Simulation summary

## clean Si(001)-2×1, with one C atom just under the site, reaction Si2H6(g) → Si2H5* + H* (dissociative adsorption) at the two atoms of one dimer (bare Si and bare Si), 2.36 nm² cell
r2SCAN+rVV10 results
remark: this method missed its lab check on barriers
transition-state energy relative to the adsorbed state: 0.18 eV
relative energy of the transition state (zero = separated reactants): -0.41 eV
reverse barrier: 2.10 eV
overall energy barrier (largest rise from any state to a later one): 0.18 eV

## gaseous PHF2, name: difluorophosphine
r2SCAN-D4//ωB97X-D3(BJ) results
remark: not checked against measurements
adiabatic ionization energy: 10.07 eV